Simulation summary

WIr in Cmmm, No. 65, +1.5% shear strain between [001] and [100]; r²SCAN; mean distance to the nearest neighbour: 2.666 Å; shortest distance from Ir to its first shell of neighbours: 2.669 Å; longest distance from Ir to its first shell of neighbours: 2.787 Å
Y₄Rh₃Pt in P4/mmm, No. 123, +3% biaxial strain in the (110) plane, other dimensions held; r²SCAN; mean distance to the nearest neighbour: 3.031 Å; shortest distance from Y to its first shell of neighbours: 3.028 Å; longest distance from Y to its first shell of neighbours: 3.040 Å
Ag2SbInTe4 in C2, on the lattice of Ag2SbGaTe4; HSE; mean distance to the nearest neighbour: 2.782 Å; mean distance from the In site to its 4 nearest neighbours: 2.780 Å
Hg6ZnCd5Se4Te8 in Fmm2, +1.2% shear strain between [100] and [010]; r²SCAN; mean distance to the nearest neighbour: 2.732 Å; shortest distance from Hg to its first shell of neighbours: 2.708 Å; longest distance from Hg to its first shell of neighbours: 2.837 Å
NbFe₂Co₈ in C2/m, No. 12, +3.6% shear strain between [010] and [100]; GGA-PBEsol; mean distance to the nearest neighbour: 2.397 Å; shortest distance from Fe to its first shell of neighbours: 2.387 Å; longest distance from Fe to its first shell of neighbours: 2.567 Å
Sn₅Pb₄Si₃ in P3m1, No. 156, +3% biaxial strain in the (11-20) plane, other dimensions held; r²SCAN; mean distance to the nearest neighbour: 2.767 Å; shortest distance from Pb to its first shell of neighbours: 2.778 Å; longest distance from Pb to its first shell of neighbours: 3.116 Å
Zr₂NiSi₂ in Immm, No. 71, on the lattice of Zr2PdSi2; r²SCAN; mean distance to the nearest neighbour: 2.563 Å; mean distance from the Ni site to its 4 nearest neighbours: 2.383 Å
ThSi2-type YSi2 in I41/amd, +3.6% biaxial strain in the (001) plane, other dimensions held; r²SCAN; mean distance to the nearest neighbour: 2.648 Å; shortest distance from Si to its first shell of neighbours: 2.394 Å; longest distance from Si to its first shell of neighbours: 2.418 Å
Ta₂Ni₃ in P4/nmm, No. 129, +1% biaxial strain in the (001) plane, other dimensions held; r²SCAN; mean distance to the nearest neighbour: 2.594 Å; shortest distance from Ni to its first shell of neighbours: 2.592 Å; longest distance from Ni to its first shell of neighbours: 2.633 Å
AgSnGaF₆ in P3, No. 143, +1.5% biaxial strain in the (0001) plane, other dimensions held; r²SCAN+rVV10; mean distance to the nearest neighbour: 2.030 Å; shortest distance from Sn to its first shell of neighbours: 2.367 Å; longest distance from Sn to its first shell of neighbours: 2.482 Å
LiMnAu₂ in Fm3̄m, No. 225, spins tetrahedral; GGA-PBEsol; mean distance to the nearest neighbour: 2.692 Å
Ba6Re2N6O in R-3, +1.6% biaxial strain in the (0001) plane, other dimensions held; GGA-PBEsol; mean distance to the nearest neighbour: 2.233 Å; shortest distance from N to its first shell of neighbours: 1.813 Å; longest distance from N to its first shell of neighbours: 1.813 Å
SrMgAg₂In₂ in P3̄m1, No. 164, +1% biaxial strain in the (0001) plane, other dimensions held; r²SCAN; mean distance to the nearest neighbour: 2.962 Å; shortest distance from In to its first shell of neighbours: 2.787 Å; longest distance from In to its first shell of neighbours: 3.545 Å
Fe₂BC₃ in Fmm2, No. 42, on the lattice of Ru2BC3; GGA-PBEsol; mean distance to the nearest neighbour: 1.756 Å; mean distance from the Fe site to its 4 nearest neighbours: 2.267 Å
Ta9Ir in C2/m, on the lattice of V9Ir; GGA-PBEsol; mean distance to the nearest neighbour: 2.535 Å; mean distance from the Ta site to its first shell of neighbours: 2.695 Å
AgCuSe₆ in C2/m, No. 12, +2% biaxial strain in the (100) plane, other dimensions held; r²SCAN+rVV10; mean distance to the nearest neighbour: 2.386 Å; shortest distance from Ag to its first shell of neighbours: 2.636 Å; longest distance from Ag to its first shell of neighbours: 2.636 Å